First-principles data

We ran BEEF-vdW on rev-vdW-DF2 geometries on an ordered monolayer of the carboxylic acid C11H5F17O2 (R-COOH → RCOO* + H*, R = 1H,1H,2H,2H-perfluorodecyl, H* on a surface anion) on bare tetragonal SrTiO3(001), TiO2-ended (1.65 molecules per nm², 1 per cell) (remark: not checked against measurements) and found that its average reaction energy per adsorbate (uncoated surface and gas as reference, negative = favourable) is -2.66 eV.